Simulation summary

When rubidium metaarsenite (space group Ibam) is calculated with r2SCAN+rVV10, the net magnetization is 0.00 μB/atom.
We ran HSE06+D3 on magnesium diiodide (space group I4̄2d) and found that its net magnetization is 0.00 μB/atom.
We ran PBE on SnRu₃B (space group Pm3̄m) and found that its net magnetization is 0.00 μB/atom.
When KCu(CN)2 (space group R-3m) is calculated with r2SCAN, the net magnetization is 0.00 μB/atom.